DFT results

HfZrO4 (Pc), F on O's site next to La on Hf's site, polar orthorhombic phase, Hf and Zr in alternate (001) planes, charge -2, on the O site with 2 Zr at 2.04 to 2.16 Å and 1 Hf at 2.13 Å, atom: O with 2 Zr at 2.06 to 2.29 Å, 1 Hf at 2.18 Å and 1 La at 2.30 Å, 2.3 Å from the defect by r2SCAN -> ground-state partial charge on oxygen from Bader analysis -1.32 e, Bader charge difference Δq of O (defective minus pristine crystal) 0.02 e
wurtzite GaN (#186), Sc atom occupying a Ga lattice site adjacent to a Ga-site vacancy, defect charge -1, total spin 1, approximate point group Cs by r²SCAN on HSE06 geometries -> integrated spin density summed over all Ga sites -0.04 electrons, integrated spin density summed over all N sites 2.03 electrons, integrated spin density summed over all Sc sites 0.01 electrons
interstitial H in amorphous In-Si-Zn-O with an In:Si:Zn atomic ratio of 3:1:2, structure 1, 145 atoms per cell by HSE06 (relaxed in HSE06) + transition-state theory with r²SCAN prefactors (remark: a learned potential made the glass; the activation energy is too high, to judge by measurements on In-Ga-Zn oxides) -> Ea(D) of the defect (q = +1, 100–400 °C) 1.28 eV, log10 of the diffusion prefactor in cm²/s (charge +1, 100 to 400 °C) -1.5
ordered Mg0.5Zn0.5Se (#115), interstitial Fe atom, ordered alloy by r²SCAN+rVV10 with HSE06 band edges (remark: a lower state may be missing) -> lowest stable charge state 0.00 e
Au (#225), Ni substitutional by RPBE on r²SCAN geometries (remark: not checked against measurements) -> dissolution energy of Ni, referenced to bulk Ni 0.36 eV
TiN (#225), Be atom occupying a Ti lattice site by PBEsol on r²SCAN geometries (remark: not checked against measurements) -> solution energy of Be relative to bulk Be and bulk Ti 2.78 eV
GaAs (#216), C_Ga at the Ga core of the Lomer edge dislocation, Burgers vector 1/2⟨110⟩, line along ⟨110⟩, glide plane (001), core structure: 5/7 ring, one defect per 16.0 Å of line by HSE06 on r²SCAN geometries (remark: not checked against measurements; the crystal between the cell's cores is strongly sheared) -> most stable charge state at the dislocation core with the Fermi level 47% of the way up the gap 1 e, thermodynamically stable defect charge state in bulk, EF at 47% of the band gap above the VBM 1 e, +1/0 charge-state transition energy in the bulk crystal, away from the dislocation, referenced to the bulk valence band edge 1.20 eV, 0/-1 charge-state transition energy in the bulk crystal, away from the dislocation, referenced to the bulk valence band edge 1.21 eV
hydroxylated bixbyite-type Y2O3(111) (3.1 bridging OH nm⁻²), loss peak (mostly the O-H stretch of OH bonded to three Y) in the infrared difference spectrum (after less before, reacting groups only, field normal to the surface, 20 cm-1 line width) of the step O-H* + MoO2Cl2 → O-MoO2Cl* + HCl, cell area 1.9 nm² by r²SCAN+rVV10 (remark: not checked against measurements; the product may have lower forms) -> decrease in IR intensity per cell (single-line equivalent, matched by peak height) 11 km/mol
hydroxylated α-quartz SiO2(0001) with 9.7 geminal silanols per nm², etch step (*O)2Si(OH)2 + HF(g) + NH3(g) → (*O)SiF(OH)2 + *OH + NH3(g) (HF breaking the Si-O back bond, with NH3 as the proton's relay), 1.44 nm² surface cell by HSE06-D3(BJ)//r²SCAN+rVV10 (remark: r2SCAN+rVV10 missed its lab check on barriers; a lower path may exist) -> energy barrier from the adsorbed state 1.63 eV
one Sc atom on free-standing monolayer 1H-MoTe2 with O in place of one Te of the upper face, at its deepest site by r²SCAN+rVV10 (remark: at its deepest site the atom has taken the place of one Mo, which it pushed off) -> signed height from the midplane of the layer, positive above 0.18 Å, net Bader charge of Sc 1.60 e, Hirshfeld-partitioned spin magnetization on Sc 0.12 μ_B, N↑ − N↓ 1 μ_B, distance of closest approach between Sc and O atoms 1.93 Å, distance of closest approach between Sc and Mo atoms 2.65 Å
single interstitial Mo atom in a-Hf2Si2O5N2, charge state +4, averaged over the lowest-energy site in each cell by r2SCAN (remark: a learned potential made the glass) -> net Bader charge of Mo 2.10 e, N↑ − N↓ 2 μ_B
elementary step MoBr4* → MoBr3* + Br* on the Si termination of tetragonal MoSi2(112) at 5.6 nm⁻² I precoverage, surface cell area 1.24 nm² by rev-vdW-DF2 (remark: the surface itself rearranges; the layer rearranges into a higher form than its reference, and a lower one may exist; the search may have missed a lower arrangement of the layer) -> transition-state Mo–Br bond length for the bond being broken 3.38 Å, ν_imag of the transition state (magnitude, slab frozen) 22 1/cm, q_Bader(ads) at the TS -1.15 e, ΔE_ZPE‡ for the forward reaction 0.00 eV
hexagonal GeO2, N atom occupying an O lattice site, net spin moment: 1 μB for charge 0, 0 μB for charge -1 by r2SCAN (remark: such energies were too low in their lab check) -> photon energy of vertical emission on electron capture at charge 0, if radiative 0.50 eV, E_opt (vertical), electron photoionization to the conduction band from charge -1 2.65 eV, vertical emission energy for recombination of a valence band hole with the defect in charge state -1 1.57 eV, Franck-Condon photoionization energy for hole release from charge 0 3.71 eV
theta-Al2O3, Si atom occupying an Al lattice site, on Al bonded to 4 O at 1.77 Å on average, magnetization 0 μB per cell at charge +1 and 1 μB per cell at charge 0 by HISS (remark: one charge is never the lowest (negative U); such barriers missed their lab check, and real ones can be far lower) -> hole capture barrier Eb (classical, CCD, initial charge state q = 0) 2.17 eV
NH3(ads) → NH2(ads) + H(ads) on Me-amd-precovered (1.9 nm⁻²) Ru(0001), 1.59 nm² cell, Me-amd: N,N'-dimethylacetamidinate by harmonic transition-state theory on rev-vdW-DF2 (remark: this method missed its lab check on clean surfaces' barriers; any barrier to entering the layer is left out) -> base-10 logarithm of the reaction probability per incident gas molecule at 300 °C, if not blocked by the layer -5.1
diamond cubic Si (Fd-3m), Ga on Si's site next to interstitial Ni, net spin 1 μB at charge 0 and 0 μB at charge -1 by HSE06 (remark: such values missed their lab check) -> emission FWHM at 0 K for electron capture in charge state 0 0.09 eV, PL band width W(0 K) for hole capture by the -1 state 0.09 eV
bare Ta(110), reaction Ti(NMe2)3* → Ti(NMe2)2* + NMe2* (further dissociation; following Ti(NMe2)4 → Ti(NMe2)3* + NMe2*; the grafted Ti is bonded to three Ta of the surface), 1.23 nm² cell by rev-vdW-DF2//r²SCAN+rVV10 (remark: not checked against measurements; a structure isn't fully relaxed; its electronic state is in doubt; the starting surface has a lower form) -> energy of reaction 0.65 eV
InGaZnO4 (amorphous, quench rate = 270 K/ps), O atom (bonded to 1 In and 2 Ga; 3.29 Å from the defect) at an O vacancy (charge +2; the missing O was bonded to 1 In, 1 Ga and 1 Zn; nearest metals Zn at 1.9 Å, In at 2.2 Å, Zn at 2.5 Å, Ga at 3.1 Å and Zn at 3.4 Å) by LAK on r²SCAN geometries (remark: such values missed their lab check; a learned potential made the glass; includes a lasting rearrangement of the glass; the sign means little, as η is near 1) -> nuclear quadrupole coupling constant C_Q of ¹⁷O 4.11 MHz
otherwise clean (10-10)-oriented InN surface, reaction SiH4(g) + NH2* → NH(SiH3)* + H2(g) (exchange with a surface group; the molecule's Si atom gives one of its own H atoms to the leaving group, and takes the surface's) at a surface In atom, co-adsorbed H on an adjacent N, slab supercell with 1.61 nm² surface area per side by r²SCAN+rVV10 (remark: the surface rearranged as it relaxed) -> d_Si-N (new bond, final state) 1.68 Å, d_Si-H (new bond, final state) 1.48 Å
monoclinic Ga2O3, Hf atom occupying a Ga lattice site adjacent to a Ga-site vacancy, charge -2, on the Ga site with 4 O at 1.84 to 1.87 Å, atom: O with 3 Ga at 1.89 to 1.94 Å, 2.0 Å from the defect by r²SCAN ΔSCF (remark: such values missed their lab check) -> O 1s XPS chemical shift vs. the equivalent site in the defect-free crystal -1.89 eV, O 1s binding energy minus its site-averaged value in the defect-free lattice -1.78 eV, O 1s BE shift due to initial-state effects, relative to the same lattice site in the pristine bulk -1.96 eV, final-state term of the O 1s CLS (referenced to the equivalent site in the defect-free bulk) 0.07 eV
amorphous In-Ga-Zn oxide (In:Ga:Zn = 10:1:1), O atom (bonded to 4 In; 3.36 Å from the defect) at an O vacancy holding two H (charge +2; as one H on metal and a hydroxyl; the missing O was bonded to 2 Ga and 1 Zn; nearest metals Ga at 1.8 Å, Zn at 1.9 Å, Ga at 2.8 Å, Ga at 3.2 Å and In at 3.5 Å) by r2SCAN (remark: such values missed their lab check; a learned potential made the glass; the sign means little, as η is near 1) -> nuclear quadrupole coupling constant C_Q of ¹⁷O 1.66 MHz, ηQ 0.92
monoclinic HfO2, Cu atom occupying a Hf lattice site, charge state -2, 1 unpaired electron, off-center Cu, free-carrier scattering neglected, defect concentration 1×10²⁰ cm⁻³, T = 300 K, RTA by PBEsol (partly with r²SCAN force constants) + T-matrix and Boltzmann transport (remark: the same calculation in r2SCAN missed its lab check on dopants that give free carriers; the defect's scattering is probably a little low; leaves out scattering by the defect's spin or reorientation; the host's anharmonic force constants fit less well than usual) -> frequency up to which the spectral thermal conductivity integrates to 50% of κ_lat 2.1 THz, mean free path below which phonons carry 50% of the heat 34 nm
nitrogen incorporated in place of oxygen in an amorphous In-Zn-O network (In-to-Zn ratio of 1 to 5), at the oxygen site bound to zinc at 2.08 and 2.08 Å and to indium at 2.20 and 2.31 Å prior to defect formation by HSE06 (relaxed in HSE06) (remark: a learned potential made the glass; not checked against measurements, and a related check on crystals missed; one site in one model; includes a lasting rearrangement of the glass) -> U_eff -0.49 eV
amorphous Al2O3 film on amorphous InGa3Zn2O8, Ga atom (bonded to 3 O at 2.00 to 2.21 Å; 1.8 Å from the defect's centre; 0.9 Å into the amorphous Al2O3 from the interface) at an O vacancy (charge 0; 1.9 Å into the amorphous Al2O3 from the interface) in a stack by HSE06 (remark: one small model of the interface) -> ground-state intrinsic atomic orbital (IAO) charge on the gallium atom 0.55 e